First-principles data

AgAuZn2 [No. 123] / r2SCAN / ⟨q_Bader⟩(Ag): -0.20 e / ⟨q_Bader⟩(Au): -0.73 e / ⟨q_Bader⟩(Zn): 0.47 e
CeSeBr [No. 14] / r²SCAN+rVV10 / calculated energy band gap: 0.90 eV
LaIrIn [C2/m] / r2SCAN / volume per atom: 24.3 Å^3/atom
InSnF5 [Immm] / r2SCAN / ∂E_g/∂p: -82.8 meV/GPa / calculated derivative of the band gap with respect to ln V: 5.29 eV / calculated volume deformation potential of the minimum direct band gap: 2.42 eV / bulk modulus of elasticity: 64.0 GPa
BaSrAl4O8 [No. 162] / r2SCAN / ab-plane hole mass: 4.1 m0 / hole effective mass along [001]: 10 m0
CuIn5S8 [No. 111] / r2SCAN / DOS effective mass m_d* of the conduction band: 0.19 m0 / effective conduction band density of states (300 K): 2.1e+18 cm⁻³ / energy of the next conduction band above the lowest one: 1.44 eV / effective mass of holes: 2.7 m0 / m_dh*: 10 m0 / valence-band effective DOS at room temperature: 8.5e+20 cm⁻³
La2GaSbO7 [No. 74], antimony-121 Mössbauer spectra / r2SCAN / isomeric shift of Sb referred to InSb: 7.69 mm/s / quadrupolar coupling constant at the Sb nucleus: -5.53 mm/s / principal EFG component V_zz at the Sb site: 12.6 ×10²¹ V/m² / η of the EFG at Sb: 0.19
Ti4Nb3In [No. 123] / r2SCAN / Drude plasma frequency: 3.13 eV / square root of the mean-square Fermi velocity: 2.57 ×10⁵ m/s / product of resistivity and mean free path: 14.2 ×10⁻¹⁶ Ω m² / smallest principal plasma frequency: 2.99 eV / Drude plasma energy (maximum over directions): 3.20 eV / ρλ product along the best axis: 13.6 ×10⁻¹⁶ Ω m²
CeGdH2Cl4 [No. 187] / r²SCAN+rVV10 / largest spin magnetic moment in an atom-centered sphere: 6.86 μB
RbTl2InBr6 [No. 148] / r²SCAN+rVV10 / electron band mass: 3.80 m0
Y2Pd2Ge3 [No. 63] / r2SCAN / worst-axis ρ_0λ: 39.8 ×10⁻¹⁶ Ω m²
V2Fe3Rh3 [No. 47] / r2SCAN / magnetic moment: 0.77 μ_B/atom
GaVF4 [No. 15] / r²SCAN+U / volume per atom: 13.8 Å^3/atom
Y2NiGa8 [No. 123] / r2SCAN / worst-axis ρ_0λ: 24.3 ×10⁻¹⁶ Ω m²
CsK4Cu3F12 [No. 204] / r2SCAN / ΔE_f: -2.38 eV atom⁻¹
BaSrYSbO6 [No. 16] / r2SCAN / closest Sb–O contact distance: 1.98 angstrom / closest Y–O contact distance: 2.20 angstrom / closest Sr–O contact distance: 2.62 angstrom / closest Ba–O contact distance: 2.75 angstrom